Task: estimate the N12 result for a neutral sulfur vacancy (site 4 of 4) in CaB<sub>2</sub>S<sub>4</sub> [Cc] (42-atom supercell, referenced to the pure elements) (remark: doubtful: it includes the strain energy of another functional's geometry).
Answer: defect formation energy 1.32 eV

Q: What does DFT-HSE06 give for a neutral Ge vacancy in MgRh4Zn2Ge [P4/mmm] (32-atom cell, from the pure elements) (remark: doubtful: it includes the strain energy of another functional's geometry)?
A: The defect formation energy is 4.65 eV.